Calculations on ordered Mg0.5Cd0.5Se [R-3m] with PBEsol yield a second-order elastic constant C33 of 113.1 GPa, a second-order elastic constant C44 of 35.90 GPa, a Hill-averaged Poisson ratio of 0.274, an aggregate compressional wave velocity VP of 4.507 km s⁻¹, a shear sound speed (polycrystalline) of 2.516 km s⁻¹ and a Debye temperature (elastic) of 300.4 K.